DFT results

With r2SCAN+rVV10, we obtain for Sc<sub>4</sub>Co<sub>7</sub>Ge<sub>6</sub> (Im-3m, no. 229) a chroma C* of 5, a lightness L* of 79, a redness a* of 1, a yellowness b* of 5, a share of sunlight that a flat surface absorbs of 45 % and a transmittance of daylight through a film 10 nm thick of 19 %.

Calculations on Cr4GeSe8 (F-43m) with r²SCAN yield a chroma C* of 3, a lightness L* of 65, a redness a* of 3, a yellowness b* of 0.0, a share of sunlight that a flat surface absorbs of 65 % and a transmittance of daylight through a film 10 nm thick of 42 %.

With r²SCAN, we obtain for MnIr2 (I4/mmm) a chroma C* of 1, a lightness L* of 86, a redness a* of -1, a yellowness b* of 0.0, a least plasma energy over polarisations of 3.65 eV and a ratio of the second-greatest to the greatest of the three principal plasma energies of 0.97.

Calculations on Zr<sub>4</sub>Fe<sub>2</sub>N (Fd-3m, no. 227) with r²SCAN yield a chroma C* of 5, a lightness L* of 78.6, a redness a* of 0.00, a yellowness b* of 5, a least plasma energy over polarisations of 0.92 eV and a ratio of the second-greatest to the greatest of the three principal plasma energies of 0.76.

Calculations on PrY<sub>3</sub>Zn<sub>2</sub> (P4/mmm, no. 123) with r²SCAN yield a chroma C* of 1, a lightness L* of 77, a redness a* of 1, a yellowness b* of -1, a least plasma energy over polarisations of 2.03 eV and a ratio of the second-greatest to the greatest of the three principal plasma energies of 0.74.